Relaxed structures from a DFT study of Cr on Ga's site at the As core of the perfect 60° dislocation in GaAs (F-43m)

They can include metastable forms and reference structures, such as a clean host or a free molecule. Learned potentials proposed many of the starting structures, and made any amorphous part.

The defect in the dipole's cell (As288CrGa287, charge -1, net moment 4 μB), relaxed in r2SCAN:
576
Lattice="18.9511 -19.7375 -0.8986 22.6495 19.7375 0.508 0 0 16.0337" pbc="T T T"
As 24.82 -0.433 -0.24
Ga 18.365 -2.904 -0.065
As 23.019 -3.711 0.002
Ga 25.32 -2.87 0.006
Ga 23.182 -6.174 0.135
As 16.144 -3.694 0.122
As 20.648 -16.864 0.215
Ga 23.03 -16.03 0.209
As 23.194 -13.562 0.237
Ga 25.558 -12.767 0.249
As 25.61 -10.275 0.228
Ga 20.932 -9.455 0.222
As 20.88 -6.997 0.16
As 27.96 -6.917 0.201
Ga 16.283 -6.123 0.238
As 30.337 -3.43 0.184
Ga 16.124 -16.03 0.275
As 16.277 -13.577 0.336
Ga 18.585 -12.742 0.271
As 18.629 -10.29 0.272
Ga 27.955 -9.437 0.264
Ga 30.3 -5.989 0.267
As 11.141 -0.598 0.349
Ga 14.077 -9.433 0.411
As 14.028 -7.007 0.434
As 11.797 -10.268 0.527
Ga 11.711 -2.969 0.508
Ga 32.874 -2.734 0.494
Ga 9.495 -6.35 0.647
As 7.178 -7.038 0.74
As 40.426 -0.436 0.669
As 33.501 -0.313 0.742
Ga 35.912 0.45 0.697
As 9.521 -3.968 0.774
As 36.461 2.873 0.844
Ga 5.171 -2.858 0.886
Ga 32.139 3.982 1.014
Ga 34.45 7.063 0.972
As 5.713 -0.444 1.078
Ga 8.148 0.329 1.071
Ga 1.2 0.439 1.052
As 8.824 2.746 1.135
As 29.902 3.121 1.149
As 32.137 6.371 1.068
As 11.313 6.013 1.239
Ga 27.562 7.082 1.245
Ga 29.823 10.293 1.175
Ga 11.353 3.461 1.255
Ga 13.65 6.925 1.316
As 13.658 9.449 1.268
As 27.529 9.502 1.264
Ga 16.002 10.273 1.344
Ga 25.333 13.587 1.348
As 14.342 -0.499 1.393
As 16.24 2.822 1.443
Ga 25.439 3.744 1.409
As 18.4 6.147 1.399
As 25.313 6.19 1.353
Ga 20.705 6.978 1.399
As 20.668 9.441 1.375
Ga 22.972 10.28 1.353
As 23.028 12.736 1.384
As 16.064 12.762 1.352
Ga 18.424 13.558 1.398
As 25.503 16.038 1.427
As 23.205 2.858 1.496
Ga 18.539 3.676 1.478
As 18.62 16.023 1.461
Ga 20.996 16.865 1.471
Ga 16.607 0.347 1.602
As 21.355 -0.45 1.728
Ga 23.607 0.417 1.72
As 28.274 -0.353 1.766
As 19.517 -3.727 2
Ga 21.785 -2.893 1.976
As 26.605 -3.655 2.055
Ga 28.947 -2.767 2.115
Ga 30.266 0.912 2.067
Ga 19.54 -16.025 2.227
Ga 22.044 -12.737 2.242
As 22.097 -10.272 2.229
Ga 24.426 -9.454 2.222
As 17.424 -7.019 2.235
As 24.392 -6.978 2.156
Ga 19.698 -6.176 2.156
Ga 26.716 -6.136 2.18
Cr 15.028 -2.774 2.156
As 17.201 -16.882 2.265
As 19.713 -13.569 2.267
As 29.119 -10.313 2.288
Ga 17.491 -9.456 2.279
As 31.477 -6.883 2.303
Ga 15.183 -12.719 2.354
As 15.203 -10.287 2.389
Ga 12.903 -6.153 2.46
Ga 33.854 -6.119 2.452
As 12.821 -3.733 2.528
As 34.014 -3.633 2.505
Ga 10.656 -9.487 2.554
As 10.651 -7.086 2.621
Ga 36.451 -2.86 2.572
As 36.968 -0.429 2.69
Ga 39.352 0.423 2.682
Ga 6.078 -6.206 2.765
Ga 8.465 -3.097 2.803
Ga 32.568 0.736 2.79
As 6.159 -3.776 2.864
Ga 35.463 3.796 2.868
As 33.171 3.091 2.985
As 35.541 6.217 2.952
As 9.046 -0.728 3.098
As 2.27 -0.419 3.051
Ga 4.652 0.43 3.079
As 5.207 2.859 3.109
Ga 7.656 3.618 3.136
Ga 31.002 7.132 3.095
Ga 28.759 3.914 3.17
As 7.762 6.112 3.159
As 28.722 6.322 3.23
Ga 10.141 6.894 3.225
As 30.979 9.535 3.156
Ga 13.122 0.224 3.336
As 12.647 2.711 3.292
As 14.874 6.118 3.342
As 24.111 9.452 3.349
Ga 12.488 10.321 3.252
Ga 26.393 10.305 3.283
As 26.427 12.74 3.335
As 26.596 2.918 3.419
Ga 14.972 3.625 3.402
As 21.875 6.149 3.407
Ga 17.201 6.961 3.389
Ga 24.153 7.001 3.36
As 17.178 9.442 3.357
Ga 19.507 10.262 3.379
As 19.571 12.729 3.399
Ga 21.901 13.563 3.398
Ga 24.433 16.887 3.446
As 19.748 2.835 3.505
Ga 22.021 3.688 3.484
As 22.096 16.021 3.465
As 17.85 -0.495 3.667
Ga 20.112 0.376 3.679
Ga 27.038 0.501 3.717
As 24.819 -0.434 3.766
As 23.016 -3.713 4.01
Ga 18.273 -2.946 3.978
Ga 25.317 -2.871 4.014
Ga 23.181 -6.176 4.145
As 16.07 -3.892 4.103
As 20.647 -16.864 4.223
Ga 23.029 -16.03 4.217
As 23.193 -13.563 4.246
As 25.61 -10.276 4.236
Ga 20.931 -9.457 4.233
As 20.879 -6.999 4.169
As 27.96 -6.918 4.209
As 30.337 -3.431 4.192
Ga 16.124 -16.031 4.283
As 16.276 -13.578 4.343
Ga 25.557 -12.768 4.258
Ga 18.584 -12.743 4.279
As 18.627 -10.292 4.281
Ga 27.954 -9.438 4.273
Ga 16.304 -6.271 4.291
Ga 30.3 -5.989 4.275
Ga 14.065 -9.477 4.41
As 14.018 -7.063 4.423
As 11.134 -0.611 4.393
As 11.784 -10.289 4.533
Ga 11.6 -3.004 4.476
Ga 32.875 -2.735 4.503
Ga 9.481 -6.359 4.644
As 7.166 -7.046 4.745
As 40.425 -0.436 4.677
As 33.499 -0.313 4.75
Ga 35.911 0.45 4.706
As 9.435 -3.979 4.79
Ga 5.171 -2.859 4.894
As 36.46 2.872 4.852
Ga 32.135 3.975 5.021
Ga 34.443 7.047 4.978
As 5.708 -0.444 5.088
Ga 8.138 0.328 5.079
Ga 1.199 0.439 5.061
As 8.822 2.744 5.146
As 32.129 6.362 5.075
As 29.899 3.114 5.156
Ga 29.816 10.286 5.181
Ga 11.355 3.455 5.26
As 11.313 6.008 5.251
Ga 13.65 6.92 5.324
Ga 27.559 7.078 5.251
As 13.658 9.445 5.276
As 27.523 9.497 5.271
As 16.239 2.815 5.447
Ga 25.436 3.74 5.416
As 18.399 6.141 5.406
As 25.311 6.186 5.36
Ga 20.703 6.974 5.406
As 20.667 9.438 5.383
Ga 16.001 10.271 5.352
Ga 22.971 10.278 5.361
As 23.027 12.735 5.393
As 16.064 12.761 5.36
Ga 18.424 13.558 5.406
Ga 25.332 13.586 5.355
As 25.502 16.037 5.436
As 14.433 -0.594 5.483
As 23.202 2.855 5.503
Ga 18.539 3.67 5.483
As 18.62 16.022 5.469
Ga 20.996 16.864 5.479
Ga 16.65 0.354 5.633
As 21.344 -0.453 5.73
Ga 23.6 0.413 5.722
As 28.272 -0.355 5.773
As 19.51 -3.733 6.01
Ga 21.781 -2.894 5.979
As 26.605 -3.656 6.062
Ga 14.948 -2.986 6.058
Ga 28.947 -2.768 6.123
Ga 30.265 0.907 6.075
Ga 19.539 -16.026 6.236
As 22.097 -10.274 6.238
Ga 24.426 -9.456 6.23
As 24.393 -6.98 6.165
Ga 19.707 -6.182 6.171
Ga 26.717 -6.136 6.188
As 17.2 -16.882 6.274
As 19.712 -13.57 6.277
Ga 22.043 -12.739 6.251
As 29.119 -10.315 6.296
Ga 17.498 -9.494 6.309
As 17.449 -7.064 6.285
As 31.478 -6.884 6.31
Ga 15.182 -12.727 6.365
As 15.201 -10.297 6.398
Ga 12.877 -6.257 6.44
As 12.741 -3.845 6.441
Ga 33.854 -6.12 6.459
As 34.015 -3.634 6.513
Ga 10.641 -9.514 6.559
As 10.617 -7.118 6.622
Ga 36.451 -2.86 6.58
As 36.967 -0.429 6.699
Ga 39.351 0.423 6.691
Ga 6.075 -6.208 6.774
Ga 8.44 -3.094 6.831
Ga 32.567 0.735 6.799
As 6.141 -3.778 6.883
Ga 35.462 3.793 6.877
As 33.169 3.089 6.994
As 35.539 6.213 6.96
As 9.046 -0.73 7.107
As 2.268 -0.419 7.06
Ga 4.649 0.431 7.089
As 5.206 2.859 7.118
Ga 7.655 3.617 7.144
Ga 30.995 7.12 7.103
Ga 28.756 3.908 7.178
As 7.762 6.111 7.167
As 28.716 6.314 7.238
Ga 10.141 6.892 7.235
As 30.965 9.52 7.163
As 12.665 2.687 7.291
As 14.875 6.114 7.35
Ga 12.488 10.32 7.259
Ga 26.393 10.305 7.292
As 26.425 12.74 7.344
Ga 13.148 0.201 7.375
As 26.593 2.915 7.427
Ga 14.982 3.622 7.411
As 21.878 6.155 7.415
Ga 17.202 6.959 7.396
Ga 24.156 7.005 7.368
As 17.178 9.44 7.364
As 24.111 9.454 7.358
Ga 19.506 10.261 7.386
As 19.571 12.728 7.407
Ga 21.901 13.563 7.406
As 19.757 2.849 7.514
Ga 22.029 3.697 7.492
As 22.096 16.021 7.474
Ga 24.433 16.886 7.456
As 17.887 -0.461 7.693
Ga 20.145 0.397 7.697
Ga 27.035 0.498 7.723
As 24.815 -0.435 7.772
As 23.015 -3.714 8.013
Ga 18.33 -2.897 7.994
Ga 25.317 -2.871 8.019
As 16.097 -3.769 8.11
As 20.646 -16.864 8.232
Ga 23.027 -16.03 8.226
As 25.611 -10.276 8.243
Ga 20.934 -9.46 8.243
As 20.885 -7.001 8.182
As 27.961 -6.917 8.216
Ga 23.186 -6.176 8.155
As 30.339 -3.431 8.199
Ga 16.123 -16.034 8.293
As 23.192 -13.564 8.254
Ga 18.587 -12.756 8.296
Ga 25.556 -12.768 8.265
As 18.636 -10.308 8.306
Ga 27.955 -9.436 8.28
Ga 16.276 -6.205 8.26
Ga 30.301 -5.989 8.283
As 16.276 -13.581 8.355
Ga 14.074 -9.474 8.418
As 14.014 -7.054 8.43
As 11.144 -0.636 8.394
As 11.788 -10.284 8.54
Ga 11.649 -3.016 8.466
Ga 32.875 -2.735 8.51
Ga 9.48 -6.366 8.653
As 40.424 -0.436 8.686
Ga 35.911 0.449 8.715
As 7.165 -7.047 8.754
As 9.471 -3.984 8.782
As 33.499 -0.314 8.759
Ga 5.163 -2.858 8.912
As 36.459 2.871 8.862
Ga 32.137 3.976 9.03
Ga 34.446 7.049 8.987
As 5.708 -0.443 9.095
Ga 8.139 0.328 9.087
Ga 1.198 0.438 9.07
As 32.131 6.363 9.084
As 8.824 2.742 9.153
As 29.9 3.117 9.165
Ga 29.816 10.284 9.19
Ga 11.365 3.438 9.264
As 11.316 5.998 9.255
Ga 13.65 6.919 9.331
Ga 27.56 7.078 9.26
As 13.658 9.445 9.283
As 27.523 9.497 9.28
Ga 25.44 3.743 9.425
As 18.402 6.147 9.415
As 25.312 6.189 9.369
Ga 20.707 6.979 9.415
As 20.668 9.442 9.391
Ga 16.002 10.271 9.36
Ga 22.972 10.28 9.37
As 23.027 12.736 9.402
As 16.064 12.761 9.368
Ga 18.424 13.557 9.414
Ga 25.332 13.587 9.365
As 25.497 16.038 9.449
As 14.44 -0.558 9.525
As 16.247 2.825 9.46
As 23.206 2.859 9.512
Ga 18.547 3.678 9.495
As 18.621 16.022 9.478
Ga 20.996 16.864 9.489
As 21.36 -0.446 9.746
Ga 16.669 0.371 9.654
Ga 23.613 0.418 9.735
As 28.272 -0.354 9.781
As 19.524 -3.724 10.021
Ga 21.796 -2.887 9.987
As 26.611 -3.655 10.066
Ga 14.94 -2.937 10.093
Ga 28.95 -2.767 10.129
Ga 30.265 0.909 10.082
Ga 19.54 -16.03 10.248
As 22.101 -10.276 10.248
Ga 24.429 -9.456 10.239
As 24.397 -6.98 10.174
Ga 19.704 -6.177 10.175
Ga 26.72 -6.135 10.196
As 17.199 -16.882 10.285
As 19.715 -13.575 10.292
Ga 22.045 -12.74 10.26
As 29.119 -10.313 10.3
Ga 17.49 -9.463 10.306
As 17.428 -7.02 10.264
As 31.478 -6.883 10.318
Ga 15.183 -12.722 10.374
As 15.201 -10.289 10.409
Ga 12.879 -6.253 10.455
Ga 33.854 -6.119 10.468
As 12.751 -3.841 10.454
As 34.014 -3.633 10.522
Ga 10.645 -9.513 10.569
As 10.62 -7.116 10.631
Ga 36.45 -2.86 10.589
As 36.967 -0.429 10.708
Ga 39.351 0.423 10.701
Ga 6.079 -6.207 10.783
Ga 8.468 -3.098 10.83
Ga 32.566 0.735 10.808
As 6.162 -3.777 10.887
Ga 35.462 3.795 10.886
As 33.169 3.091 11.003
As 35.54 6.217 10.97
As 9.052 -0.729 11.111
As 2.269 -0.418 11.069
Ga 4.65 0.432 11.098
As 5.206 2.86 11.125
Ga 30.997 7.123 11.112
Ga 7.655 3.619 11.152
Ga 28.758 3.911 11.187
As 7.762 6.112 11.174
As 28.718 6.317 11.247
Ga 10.141 6.895 11.235
As 30.969 9.523 11.172
As 12.666 2.699 11.307
Ga 12.489 10.321 11.266
Ga 26.395 10.308 11.301
Ga 13.158 0.219 11.421
As 26.596 2.918 11.436
Ga 14.985 3.631 11.423
As 14.877 6.121 11.358
As 21.881 6.16 11.424
Ga 17.204 6.964 11.406
Ga 24.159 7.008 11.377
As 17.179 9.444 11.373
As 24.113 9.457 11.367
Ga 19.508 10.263 11.396
As 19.572 12.73 11.416
As 26.429 12.742 11.353
Ga 21.901 13.564 11.416
As 19.762 2.855 11.525
Ga 22.034 3.702 11.501
As 22.095 16.022 11.484
Ga 24.432 16.887 11.469
As 17.897 -0.452 11.707
Ga 20.154 0.405 11.71
Ga 27.041 0.501 11.733
As 24.823 -0.432 11.784
As 23.034 -3.711 12.015
Ga 18.342 -2.888 12.002
Ga 25.331 -2.869 12.024
As 16.106 -3.749 12.113
As 20.649 -16.867 12.242
Ga 23.03 -16.03 12.235
Ga 20.934 -9.458 12.248
As 20.884 -7 12.185
As 27.962 -6.917 12.225
Ga 23.187 -6.175 12.16
As 30.338 -3.43 12.208
Ga 16.123 -16.029 12.303
As 23.195 -13.563 12.263
Ga 25.558 -12.767 12.274
Ga 18.584 -12.741 12.3
As 18.629 -10.288 12.304
As 25.612 -10.276 12.253
Ga 27.956 -9.437 12.288
Ga 16.279 -6.187 12.267
Ga 30.301 -5.988 12.292
As 16.276 -13.574 12.365
Ga 14.075 -9.462 12.431
As 14.017 -7.041 12.446
As 11.142 -0.628 12.407
Ga 11.663 -3.004 12.493
Ga 32.875 -2.734 12.52
As 11.791 -10.278 12.551
Ga 9.487 -6.362 12.666
As 40.426 -0.437 12.695
Ga 35.911 0.451 12.724
As 7.171 -7.044 12.763
As 9.485 -3.981 12.793
As 33.499 -0.313 12.768
Ga 5.181 -2.859 12.918
As 36.46 2.874 12.871
Ga 32.137 3.979 13.039
Ga 34.447 7.055 12.996
As 5.712 -0.442 13.102
Ga 8.142 0.327 13.094
Ga 1.2 0.437 13.08
As 32.133 6.367 13.093
As 8.823 2.745 13.159
As 29.901 3.119 13.174
Ga 29.82 10.288 13.199
Ga 11.352 3.47 13.263
As 11.312 6.017 13.257
Ga 13.652 6.926 13.339
Ga 27.562 7.081 13.269
As 13.658 9.449 13.292
As 27.526 9.5 13.289
Ga 25.442 3.746 13.434
As 18.404 6.153 13.424
As 25.314 6.191 13.378
Ga 20.709 6.982 13.424
As 20.67 9.445 13.4
Ga 16.002 10.273 13.369
Ga 22.974 10.282 13.379
As 23.03 12.738 13.41
As 16.064 12.762 13.377
Ga 18.424 13.558 13.423
Ga 25.336 13.589 13.374
As 14.44 -0.548 13.54
As 16.248 2.834 13.469
As 23.209 2.863 13.521
Ga 18.549 3.684 13.504
As 18.619 16.023 13.487
As 25.509 16.039 13.456
Ga 20.994 16.864 13.497
Ga 16.668 0.379 13.664
Ga 23.616 0.422 13.744
As 21.364 -0.442 13.757
As 28.274 -0.353 13.791
As 19.563 -3.725 14.005
Ga 21.82 -2.883 13.986
As 26.607 -3.654 14.08
Ga 14.98 -2.932 14.134
Ga 28.948 -2.767 14.14
Ga 30.266 0.911 14.093
Ga 24.427 -9.455 14.246
As 24.394 -6.979 14.182
Ga 19.705 -6.176 14.178
Ga 26.718 -6.135 14.205
As 17.201 -16.882 14.291
Ga 19.541 -16.026 14.253
As 19.714 -13.569 14.294
Ga 22.045 -12.738 14.268
As 22.099 -10.273 14.255
As 29.12 -10.312 14.311
Ga 17.489 -9.448 14.312
As 17.426 -7.006 14.274
As 31.477 -6.882 14.328
Ga 15.183 -12.711 14.385
As 15.201 -10.275 14.423
Ga 12.886 -6.229 14.476
Ga 33.854 -6.119 14.477
As 12.775 -3.816 14.481
As 34.014 -3.633 14.531
Ga 10.649 -9.503 14.58
As 10.629 -7.106 14.645
Ga 36.45 -2.859 14.597
As 36.968 -0.429 14.716
Ga 39.352 0.423 14.708
Ga 6.082 -6.206 14.793
Ga 8.481 -3.105 14.847
Ga 32.568 0.738 14.817
As 6.172 -3.778 14.898
Ga 35.463 3.8 14.896
As 33.171 3.093 15.012
As 35.542 6.222 14.98
As 9.04 -0.732 15.118
As 2.273 -0.419 15.077
Ga 4.655 0.431 15.107
As 5.208 2.86 15.134
Ga 30.999 7.127 15.121
Ga 7.657 3.619 15.16
Ga 28.758 3.913 15.196
As 7.763 6.113 15.183
Ga 10.14 6.896 15.248
As 30.973 9.527 15.181
As 12.648 2.755 15.298
As 28.72 6.319 15.257
Ga 12.489 10.322 15.276
Ga 26.397 10.309 15.31
Ga 13.127 0.311 15.388
As 26.596 2.918 15.445
Ga 14.986 3.64 15.432
As 14.878 6.128 15.367
As 21.882 6.161 15.433
Ga 17.205 6.968 15.415
Ga 24.16 7.009 15.386
As 17.18 9.446 15.382
As 24.115 9.458 15.375
Ga 19.509 10.264 15.404
As 19.572 12.73 15.424
As 26.431 12.743 15.362
Ga 21.902 13.564 15.424
As 19.762 2.859 15.533
Ga 22.033 3.704 15.51
As 22.096 16.022 15.49
Ga 24.434 16.887 15.473
As 17.897 -0.458 15.706
Ga 20.146 0.409 15.717
Ga 27.039 0.501 15.743
